Task: estimate the r2SCAN+rVV10 result for rhombohedral PbPoSeSn [R3m, rhombohedral].
Answer: E$_f$ -0.37 eV atom⁻¹

Q: What does r2SCAN+rVV10 give for CsYInSe3 [P21/m]?
A: The cesium 5p occupation number per atom is 6.0, the mean energy of the filled cesium 5p states measured from the Fermi level is -8.42 eV, the yttrium 4d occupation number per atom is 1.8, the indium 5s occupation number per atom is 1.1, the mean energy of the filled indium 5s states measured from the Fermi level is -5.21 eV and the indium 5p occupation number per atom is 1.7.